LDA gives Sc3AsS2 in P-3m1, trigonal a DOS within ~0.2 eV of E_F of 0.425 states/eV per atom.